DFT results

- Y2ScIn3Se6(010) in C2/m, 18.0 Å thin film: HISS E_vac − E_VBM 4.10 eV